Simulation summary

Cr1 Hf1 N3 Zr1 [#156], [1-100] axis strained by +1.5%, remaining dimensions unchanged; HSE; net magnetic moment: 0.00 μB/atom
Mg1 Sb2 Sn1 [#46]; GGA-PBEsol; density of states within about 0.2 eV of the Fermi level: 0.454 states/eV per atom